Computed values

Q: What does PBEsol+D3(BJ) give for GaAlPAs (P3m1)?
A: The m_h* (harmonic average over directions) is 0.209 m0.

Task: estimate the DFT (PBEsol) result for CrNi9Rh2 (P4/mmm, #123).
Answer: electronic DOS in a window of about ±0.4 eV centered on the Fermi energy 1.718 states/eV per atom, spin polarization around the Fermi energy 6.36 %, maximum local spin moment 1.622 μ_B, E_MCA (positive: easy axis, negative: easy plane) 0.019 meV/atom, K_u 0.283 MJ/m³ and orbital moment of the most magnetic element 0.004 μ_B

Q: What does r2SCAN-L give for CaGe2P2 (R-3m, #166) (-0.8% isotropic strain within the (0001) plane)?
A: The electronic DOS in a window of about ±0.2 eV centered on the Fermi energy is 0.068 states/eV per atom.

Task: estimate the r2SCAN+D3(BJ) result for Bi4Sb2Se3 (P-3m1, #164).
Answer: m_h* (harmonic average over directions) 0.163 m0

Task: estimate the PET-MAD-S 1.6 (machine-learned potential) result for In2IrSr (Cmcm, #63).
Answer: formation energy from the elements -0.54 eV/atom

Task: estimate the HSE12 result for B6ScV2 (P6/mmm, #191).
Answer: electronic DOS in a window of about ±0.4 eV centered on the Fermi energy 0.194 states/eV per atom, shear modulus (VRH average) 270.7 GPa, VRH Young's modulus 611.1 GPa, elastic tensor component C11 699.8 GPa, elastic tensor component C12 85.30 GPa and elastic tensor component C13 110.3 GPa

Q: What does GAM give for Ba2BrKO6 (R-3, #148)?
A: The volume is 15.9 Å³/atom.

Q: What does SCC-DFTB (tight binding) give for metallic silver (Fm-3m, #225) (+1.5% equibiaxial strain in (111), other strain components zero)?
A: The electronic DOS in a window of about ±0.2 eV centered on the Fermi energy is 0.345 states/eV per atom, the mean Fermi speed is 11.53 10⁵ m/s, the strain-induced change in total energy is 6.040 meV/atom and the mean in-plane stress σ_∥ (positive = tensile) is 3.270 GPa.

Q: What does DFT (r2SCAN) give for Sb3Sc4Se (Cmmm, #65) (+0.5% isotropic strain within the (001) plane)?
A: The volume is 24.5 Å³/atom.

Q: What does DFT (r2SCAN) give for MgMn3Ni3Sc5 (Imm2, #44)?
A: The density is 4.689 g/cm³, the mean nearest-neighbour (NN) spacing is 2.780 Å, the lattice parameter a is 4.614 Å, the length of lattice vector b is 13.83 Å, the c-axis length is 6.549 Å and the Mn-site bond length averaged over the 14 nearest neighbours is 3.017 Å.

Task: estimate the DFT (PBEsol) result for AgCuHgSiSe4 (I-4).
Answer: volume 23.6 Å³/atom

Task: estimate the DFT-LDA result for ordered Sn0.2Ge0.8S0.6Te0.4 (R3m, #160) (+0.8% isotropic strain within the (0001) plane) (remark: doubtful: it relaxed to a cell whose proportions differ from the given one's by over 8%).
Answer: m_h* (harmonic average over directions) 0.116 m0, strain-induced change in total energy 0.959 meV/atom and mean in-plane stress σ_∥ (positive = tensile) 0.832 GPa

Q: What does HSEsol give for Ti2ZrCo3 (P4/mmm)?
A: The electronic DOS in a window of about ±0.2 eV centered on the Fermi energy is 0.574 states/eV per atom.

Task: estimate the WC result for Hf4TiV (Amm2, #38).
Answer: electronic DOS in a window of about ±0.2 eV centered on the Fermi energy 1.426 states/eV per atom, spin polarization around the Fermi energy -20.64 % and maximum local spin moment 2.006 μ_B

Task: estimate the SOGGA result for Co4NiPd3 (Pm, #6) (remark: doubtful: it includes the strain energy of another functional's geometry).
Answer: formation energy from the elements 0.06 eV/atom

Task: estimate the DFT (PBEsol) result for L12 trinickel aluminide (+0.8% [111] uniaxial strain).
Answer: volume 10.9 Å³/atom